Computed values

Sn₂Ga₃Ir₆B₂ [P-62m]
functional: DFT (r2SCAN)
plasma frequency: 3.78 eV
root-mean-square Fermi velocity: 5.79 ×10⁵ m/s
ρ0λ product: 21.1 ×10⁻¹⁶ Ω m²
smallest intraband plasma frequency: 3.14 eV
maximum Drude plasma frequency: 4.81 eV
ρλ product along the best axis: 12.4 ×10⁻¹⁶ Ω m²